Computed values

When Li4NiSi2O7 (P1) is calculated with HSE06, the calculated Eg is 4.71 eV.

When Sr2NiP (R3m) is calculated with r2SCAN+rVV10, the Re εr at 633 nm wavelength is -1.8 and the absorptive part ε2 of the complex permittivity for 633 nm light is 11.